the CH$_{2}$CH + O → C$_{2}$H$_{2}$ + OH reaction with all species adsorbed on Mo(111) was studied in rev-vdW-DF2 (remark: this method missed its lab check), where its activation barrier from the separately adsorbed reactants equals 1.04 eV. the reaction C2H4* + O* → CH2CH* + OH* on Ru(10-11) was studied in r2SCAN+rVV10//rev-vdW-DF2 (remark: the same calculation in rev-vdW-DF2 missed its lab check), where its activation barrier from the separately adsorbed reactants equals 1.20 eV.